DFT results

At the r²SCAN level, the complex of two cobalt atoms replacing two copper atoms in Cu in Fm-3m (108-site supercell, 3.58 Å apart, on lattice sites 3.57 Å apart, sharing 4 host neighbours, parallel moments) shows a V_rel(pair) − ΣV_rel(isolated defects) of -0.1 Å^3, a max. displacement of a matrix atom of 0.01 Å, a QTAIM atomic charge q(Co) of 0.20 e, a minimum Co-Cu distance of 2.53 Å and a distance of the cobalt atom from its nominal lattice position of 0.01 Å. According to r²SCAN, the N-S pair (interstitial N and S on Mo's site) in Mo in Im-3m (108-site supercell, 2.84 Å apart, sharing no host neighbours, N beside 5 Mo) has a V_rel(pair) − ΣV_rel(isolated defects) of 1.9 Å^3, a max. displacement of a matrix atom of 0.35 Å, a QTAIM atomic charge q(N) of -1.43 e, a minimum N-Mo distance of 1.93 Å, a QTAIM atomic charge q(S) of -1.00 e and a minimum S-Mo distance of 2.42 Å.